First-principles data

HfCoSi2 (space group Cmcm), (100) surface, 9.3 Å film
functional: WC
calculated band gap: 0.00 eV

In3Ga2AsSb4 (space group Cm), (010) surface, 4.4 Å film
functional: PBEsol+D3(BJ)
calculated band gap: 1.18 eV